Computed values

Formula, Space group, Case, Theory, Result
ordered Mg0.25Zn0.75S0.75Te0.25, "R3m, #160", -, PET-OMat-S (machine-learned potential), volume 23.1 Å³/atom
Ge2SeTe, Pmn21, -, LDA, effective mass of electrons 0.32 m0
Au4Si, "P4/nmm, #129", -, PBEsol, electronic DOS in a window of about ±0.2 eV centered on the Fermi energy 0.357 states/eV per atom
TaWMo4CuIr, "Pmm2, #25", (010) in-plane biaxial strain of +3%, HISS, elastic strain energy 46.24 meV atom⁻¹; direction-averaged in-plane stress σip (positive for tension) 13.84 GPa
NaHg2InS4, "Cm, #8", -, PET-MAD-S 1.6 (machine-learned potential), E_f -0.62 eV/atom
Sc2BiSbSe6, "Cm, #8", "[001], [010] shear strain component = +4.5%", rVV10, orientationally averaged effective hole mass (harmonic average) 0.508 m0; elastic strain energy 4.849 meV atom⁻¹; shear stress component 1.283 GPa
ScInGaTiO6, "R3, #146", -, LDA, net spin moment 0.09 μB/atom
HfSiC2, "P6_3mc, #186", -, LDA, E_f -0.01 eV/atom